First-principles data

Within r²SCAN, Sc2NbRu5Si2 in P4/mbm is found to have a ΔE_f of -0.73 eV atom⁻¹.
Within r²SCAN, TiTa₆Ru₅ in Cmmm is found to have a ΔE_f of -0.36 eV atom⁻¹.
SrAg2MnBr8 in P2/m was studied in r2SCAN+U+rVV10, where its ΔE_f equals -1.01 eV atom⁻¹.
YbIrIn₅ in P4/mmm was studied in r²SCAN, where its ΔE_f equals -0.46 eV atom⁻¹.
La₃Rh₇Pt₂ in R3̄m was studied in r²SCAN, where its ΔE_f equals -0.67 eV atom⁻¹.
Within r²SCAN, Y3C2Sb in P63/mmc is found to have a ΔE_f of -0.60 eV atom⁻¹.
Within r²SCAN, InSn in Cmmm is found to have a ΔE_f of 0.12 eV atom⁻¹.
Within r2SCAN+rVV10, BaCuPuTe₄ in P2₁/m is found to have a ΔE_f of -1.14 eV atom⁻¹.
RaGeO₃ in P2₁2₁2₁ was studied in r²SCAN, where its ΔE_f equals -2.43 eV atom⁻¹.
La₃Co₂Si₃ in P2₁/m was studied in r²SCAN, where its ΔE_f equals -0.58 eV atom⁻¹.
PtHg in P4/mmm was studied in r²SCAN, where its ΔE_f equals -0.01 eV atom⁻¹.
Within r2SCAN+rVV10, Ba3OSeS in P21/m is found to have a ΔE_f of -2.45 eV atom⁻¹.
Within r²SCAN, Zr₂RhZn in P4/mmm is found to have a ΔE_f of -0.52 eV atom⁻¹.
Within r²SCAN, Mg2Ru2Ga in P4/mbm is found to have a ΔE_f of -0.16 eV atom⁻¹.
Within r²SCAN, Hf2Pd2Au in Cmcm is found to have a ΔE_f of -0.72 eV atom⁻¹.
Within r²SCAN, Ba₂CrHO₃ in Immm is found to have a ΔE_f of -2.29 eV atom⁻¹.
Within r2SCAN+rVV10, KZnPuTe3 in Cmcm is found to have a ΔE_f of -1.14 eV atom⁻¹.
Sc₃AlO₆ in Cmc2₁ was studied in r²SCAN, where its ΔE_f equals -3.65 eV atom⁻¹.
Within r²SCAN, YPtZn4 in Cmcm is found to have a ΔE_f of -0.49 eV atom⁻¹.
Ca₈AgAl₂ in Immm was studied in r²SCAN, where its ΔE_f equals -0.10 eV atom⁻¹.
BaCo₂AsP in I4mm was studied in r²SCAN, where its ΔE_f equals -0.74 eV atom⁻¹.
MgTiCo₂ in Fm3̄m was studied in r²SCAN, where its ΔE_f equals -0.12 eV atom⁻¹.
Co₂NiPt in Pmm2 was studied in r²SCAN, where its ΔE_f equals -0.04 eV atom⁻¹.
Within r2SCAN+rVV10, Tl₃YSc₂Te₆ in C2/m is found to have a ΔE_f of -1.13 eV atom⁻¹.